Computed values

- CdCl2/WSSe vdW heterojunction: r²SCAN+rVV10 with HSE06 band edges (remark: this method failed a lab check: barrier for holes) valence-band edge of WSSe above that of CdCl2 3.72 eV
- GaSe/WS2 vdW heterojunction: r²SCAN+rVV10 with HSE06 band edges (remark: this method failed a lab check: barrier for holes) valence-band edge of WS2 above that of GaSe 0.505 eV
- SnSe2/WSeTe vdW heterojunction: r²SCAN+rVV10 with HSE06 band edges (remark: unreliable, as it has next to no gap; this method failed a lab check: barrier for holes) valence-band edge of WSeTe above that of SnSe2 1.48 eV
- LaOI/WS2 vdW heterojunction: r²SCAN+rVV10 with HSE06 band edges (remark: this method failed a lab check: barrier for holes) valence-band edge of WS2 above that of LaOI 1.14 eV
- YOBr/SnS2 vdW heterojunction: r²SCAN+rVV10 with HSE06 band edges (remark: this method failed a lab check: barrier for holes) valence-band edge of SnS2 above that of YOBr 0.646 eV
- SnS/SiH vdW heterojunction: r²SCAN+rVV10 with HSE06 band edges (remark: this method failed a lab check: barrier for holes) valence-band edge of SiH above that of SnS -0.481 eV
- HfS3/HfNCl vdW heterojunction: r²SCAN+rVV10 with HSE06 band edges (remark: this method failed a lab check: barrier for holes) valence-band edge of HfNCl above that of HfS3 -0.921 eV
- CdCl2/Bi2Te2S vdW heterojunction: r²SCAN+rVV10 with HSE06 band edges (remark: this method failed a lab check: barrier for holes) valence-band edge of Bi2Te2S above that of CdCl2 3.28 eV
- BiOCl/WS2 vdW heterojunction: r²SCAN+rVV10 with HSE06 band edges (remark: this method failed a lab check: barrier for holes) valence-band edge of WS2 above that of BiOCl 2.32 eV
- MgBr2/SnS vdW heterojunction: r²SCAN+rVV10 with HSE06 band edges (remark: this method failed a lab check: barrier for holes) valence-band edge of SnS above that of MgBr2 2.99 eV
- MgBr2/GeSe vdW heterojunction: r²SCAN+rVV10 with HSE06 band edges (remark: this method failed a lab check: barrier for holes) valence-band edge of GeSe above that of MgBr2 3.09 eV
- SnSe2/HfNBr vdW heterojunction: r²SCAN+rVV10 with HSE06 band edges (remark: this method failed a lab check: barrier for holes) valence-band edge of HfNBr above that of SnSe2 -0.484 eV